Within RPBE on rescaled r2SCAN geometries, a free-standing 0.61 nm diameter [111] nanowire of TaC (space group Fm-3m) (20 atoms per repeat, as Ta10C10) is found to have a max. site magnetic moment of 0.29 μ_B, an algebraically smallest magnetic moment on any atom (largest moment defined as positive) of -0.01 μ_B and a sum of local magnetic moments per 20-atom cell of 1.56 μ_B.
The recoil ejection of N from the surface of initially bare Cu(111), then modified (added N: 1.5 per nm²) (kick along the outward normal to the N atom, which has 3 N-Cu bonds to the surface and is outermost, 0.66 nm² cell at 0 K, one trajectory after a recoil of 3.786 eV) was studied in r2SCAN molecular dynamics, where its restoring force on the nitrogen atom at t = 7.93 fs equals 3.57 eV/Å, its restoring force on the nitrogen atom at t = 18.96 fs equals 1.78 eV/Å, its restoring force on the nitrogen atom at t = 34.93 fs equals 0.61 eV/Å, its restoring force on the nitrogen atom at t = 54.58 fs equals 0.27 eV/Å and its restoring force on the nitrogen atom at t = 82.65 fs equals 0.10 eV/Å.
Within r²SCAN, a S vacancy defect next to H in an interstitial position in tungstenite (tungsten(IV) sulfide) (space group P63/mmc, No. 194) (2H polytype, at the measured lattice, charge -1, C3v symmetry, local vibrational mode: the highest of 2) (remark: the ground state's spin is unsure) is found to have a harmonic vibrational frequency of 1188 cm-1 and a wavenumber ν̃ in the harmonic approximation for ²H on the defect's H site of 842 cm-1.
Within HSE06, Ga-site Ca in wurtzite gallium mononitride (space group P63mc, No. 186) (charge +1, spin 1, about Cs symmetry, nucleus: Ga with 4 N at 1.92 to 1.96 Å, 1.96 Å from the atom with the most spin, mean of 4 alike) (remark: the isotropic part lacks core polarization) is found to have a smallest-magnitude principal value of the ⁶⁹Ga hyperfine tensor of -48.7 MHz, a ⁶⁹Ga A-tensor eigenvalue of intermediate magnitude of -51.1 MHz and a principal value of A(⁶⁹Ga) with the greatest magnitude of -52.2 MHz.
A Zn atom (bonded to 4 O; to 5 O without the defect; 3.51 Å from the defect) at an O vacancy (charge +2; the missing O was bonded to 2 Ga and 1 Zn; nearest metals Zn at 2.0 Å, Ga at 2.4 Å, Ga at 3.0 Å, Zn at 3.5 Å and In at 3.6 Å) in amorphous In-Ga-Zn-O (In:Ga:Zn = 1:4:1) was studied in r²SCAN (remark: not checked against measurements; a learned potential made the glass; without the cell's charged background, about 0.2 eV higher per unit of positive charge; with the core hole its sign may differ), where its initial-state contribution to the Zn 1s binding energy shift from the average over Zn atoms in the defect-free film equals 0.39 eV and its initial-state contribution to the Zn 1s binding energy shift, referenced to the same atom with no defect present equals 0.20 eV.
The band of the Si-O stretch of OH bonded to Si (2 modes per cell) at the reacting site before the step O-H* + MoO2Cl2 → O-MoO2Cl* + HCl on (2×1)-reconstructed Si(100) surface with each dimer capped by one OH and one H and all OH on the same side of the row (cell covering 1.2 square nanometres) was studied in GGA-PBEsol (remark: not checked against measurements; rough, from few k-points), where its IR intensity per cell summed over both in-plane directions equals 170 km/mol.
An O atom (bonded to 3 Ga; 3.82 Å from the defect) at interstitial H (charge +1; as a hydroxyl; nearest metals Ga at 2.4 Å, Ga at 2.5 Å, Ga at 3.0 Å, Ga at 3.1 Å and Ga at 3.2 Å) in amorphous Ga2O3 was studied in r²SCAN (remark: not checked against measurements; a learned potential made the glass; without the cell's charged background, about 0.2 eV higher per unit of positive charge; with the core hole its sign may differ), where its initial-state contribution to the O 1s binding energy shift from the average over O atoms in the defect-free film equals 0.49 eV and its initial-state contribution to the O 1s binding energy shift, referenced to the same atom with no defect present equals -0.03 eV.
An ordered monolayer of the alkene C13H27N (Ge-H* + R-CH=CH2 → Ge-CH2CH2R*, R = 11-aminoundecyl) on Ge(100)-(2×1), with one H on each dimer atom (3.13 molecules per nm², 1 per cell) was studied in rev-vdW-DF2 (remark: this kind of calculation missed its lab check), where its monolayer thickness (top atom of the uncoated surface to top atom of the molecules, excluding H) equals 10.4 Å.
Within r2SCAN+rVV10, AlN(10-10), with one F on each top Al and one H on each top N, after replacing 4.3 N per nm² by 3 F each (0.93 nm² cell) (remark: a rebuilt layer, which a real surface needn't reach) is found to have a vacuum-level shift ΔE_vac from the unmodified surface, with the slab-interior potential as reference of 0.25 eV.
the reaction Ir(hfac)(CO)2* → Ir(CF3C(O)CC(CF3)O)(CO)2* + H* on Ir(211) precovered with 5.5 H per nm² (1.82 nm² cell, hfac: hexafluoroacetylacetonate) was studied in harmonic transition-state theory on optB88-vdW//rev-vdW-DF2 (remark: the same calculation in rev-vdW-DF2 missed its lab check on clean surfaces' barriers; may be too fast, as any rise to the separated fragments isn't counted), where its log10 of the forward rate constant in s⁻¹ at 200 °C equals -0.3, its log10 of the forward rate constant in s⁻¹ at 300 °C equals 2.0, its log10 of the forward rate constant in s⁻¹ at 400 °C equals 3.7 and its log10 γ (reaction probability per gas-phase collision with the surface, no blocking by the layer, 300 °C) equals 0.0.
Within binary-encounter-Bethe (BEB) theory on G0W0 levels//ωB97X-D3(BJ), gaseous Ru(allyl)I(CO)2 (name: (allyl)dicarbonyliodoruthenium) (remark: not checked against measurements) is found to have a total ionisation cross section σ_ion for 10 eV electrons of 1.03 Å², a total ionisation cross section σ_ion for 12 eV electrons of 2.91 Å², a total ionisation cross section σ_ion for 15 eV electrons of 5.88 Å², a total ionisation cross section σ_ion for 20 eV electrons of 11.0 Å², a total ionisation cross section σ_ion for 30 eV electrons of 18.6 Å² and a total ionisation cross section σ_ion for 50 eV electrons of 24.3 Å².
CH3OH(ads) → CH3(ads) + OH(ads) on EtCp-precovered Rh(211) (1.7 (EtCp) per nm²) (1.78 nm² of surface per periodic cell) was studied in harmonic transition-state theory on rev-vdW-DF2 (remark: this method missed its lab check on clean surfaces' barriers; a lower path, on which other bonds change too, may exist), where its log10 of the forward rate constant in s⁻¹ at 200 °C equals -2.6, its log10 of the forward rate constant in s⁻¹ at 300 °C equals 0.1, its log10 of the forward rate constant in s⁻¹ at 400 °C equals 2.0, its log10 kb (s⁻¹ per site, unit coverages) at 300 °C equals -8.6 and its log10 γ (reaction probability per gas-phase collision with the surface, no blocking by the layer, 300 °C) equals -9.6.
O-site C next to O-site C in ferroelectric orthorhombic hafnium(IV) oxide (charge -2, at a 3-fold site of O and a 4-fold site of O, C1 symmetry, local vibrational mode: the highest of 2, mainly a stretch of C-C) was studied in r²SCAN, where its fractional contribution of one of the defect's two carbon atoms to the kinetic energy of the mode equals 0.55 and its modal KE fraction on the other defect C equals 0.44.
Within transition-state theory on HSE06-D3(BJ) on r2SCAN+rVV10 geometries, HF (one molecule) on pristine free-standing single-layer InSe (remark: not checked against measurements; bonds of the sheet break open; the molecule splits and forms again on the way; rough, by a factor of ten or more; no tunnelling) is found to have a log10(rate/s⁻¹) for single-pore barrier crossing from the gas (p = 1 bar, T = 25 °C) of -21.0 and a log10(rate/s⁻¹) for single-pore barrier crossing from the gas (p = 1 bar, T = 400 °C) of -6.6.
Within r2SCAN+rVV10//rev-vdW-DF2, the dissociation of WO2* into WO* and O* on the Si-terminated (112) surface of tetragonal WSi2 precovered with 16.9 Si/nm² (1.24 nm² of surface per periodic cell) (remark: this method puts whole depositions too far uphill; the surface itself rearranges; an adsorbed state may be short-lived; the layer rearranges into a lower form than its reference; the layer has a lower arrangement that the search missed) is found to have a ΔEr (each adsorbed species calculated separately) of -1.14 eV.
Within r2SCAN+rVV10, the reaction Si-O + H2 → Si-H + H-O of one molecule with one Si-O bond in amorphous SiO2 of low density (at one 1.64 Å bond picked for a low product, with the attacked Si bonded to 4 O, and the leaving O to 2 Si at an angle of 134° to the bond, at the transition state) (remark: the glass is a bond-switching model) is found to have an imaginary frequency ωi of the unstable mode in an otherwise rigid glass of 988 cm-1, a Si(attacked)–O(leaving) distance of 1.97 Å, a separation between the Si under attack and the incoming molecule's attacking H of 1.67 Å, a r(attacking H···transferred H) of 1.05 Å and a r(leaving O···transferred H) of 1.18 Å.